Compound & Space group & Theory & Heat of formation [eV atom⁻¹] & experiment \\
\hline
NiAl2Cr3S8 & R3m & r²SCAN & -1.07 & - \\
NH4AgWS4 & I-4, tetragonal & r2SCAN+rVV10 & -0.44 & - \\
P & Pm & r2SCAN+rVV10 & 0.09 & P (red, triclinic): formation enthalpy -17.6 kJ/mol (298 K) \\
LaNi2As2 & I4/mmm, tetragonal & r²SCAN & -0.90 & - \\
PrNi2B2C & I4/mmm, tetragonal & r²SCAN & -0.47 & - \\
cubic rubidium magnesium trifluoride & - & r²SCAN & -3.54 & - \\
SrZn2As2 & P-3m1, trigonal & r²SCAN & -0.81 & - \\
Bi2(SO4)(TeO3)2 & C2/c & r²SCAN & -1.34 & - \\
CrMoSe2S2 & P-6m2, hexagonal & r2SCAN+rVV10 & -0.76 & - \\
ScZrN & P-6m2, hexagonal & r²SCAN & -1.38 & - \\
Tl2ZrS3 & P21/m & r2SCAN+rVV10 & -1.18 & - \\
ordered Mg0.75Cd0.25S & P-43m, cubic & r²SCAN & -1.44 & - \\
Sr2ErCu2GaO7 & Ima2 & r²SCAN & -2.38 & - \\
GdCuOSe & P4/nmm, tetragonal & r²SCAN & -2.15 & - \\
mercuric peroxide & C2/m, monoclinic & r2SCAN+rVV10 & 0.00 & - \\
fergusonite dysprosium orthoniobate & - & r²SCAN & -3.49 & - \\